Calculated properties

| formula | symmetry | case | theory | result |
|---|---|---|---|---|
| TaMo2B2 | P4/mbm | neutral B vacancy, B-rich | DFT (r2SCAN) | energy of formation with atoms fixed at their unrelaxed positions 1.40 eV; total magnetic moment change ΔM 0.0 Bohr magnetons |
| Ti3Ge | I-4 | v_Ti⁰ defect, Wyckoff site 8g, x = 0.18, y = 0.72, z = 0.49, titanium-rich environment | DFT (r2SCAN) | energy of formation with atoms fixed at their unrelaxed positions 2.81 eV; total magnetic moment change ΔM 3.2 Bohr magnetons |
| Mg3Nb2O8 | Cmce | v_O⁰ defect, Wyckoff site 16g, x = 0.24, y = 0.12, z = 0.49, oxygen-rich environment | DFT (r2SCAN) | energy of formation with atoms fixed at their unrelaxed positions 6.53 eV; total magnetic moment change ΔM 0.0 Bohr magnetons |
| CuHg2AlS4 | I-4 | v_Hg⁰ defect, Wyckoff position 2c at (0, 0.5, 0.25), Hg-rich limit | DFT (r2SCAN) | energy of formation with atoms fixed at their unrelaxed positions 1.78 eV |
| Fe8Al2Si | C2/m | v_Fe⁰ defect, under Fe-rich conditions, 4i site with fractional coordinates 0.36, 0, 0.83 | DFT (r2SCAN) | energy of formation with atoms fixed at their unrelaxed positions 1.22 eV; total magnetic moment change ΔM -2.2 Bohr magnetons |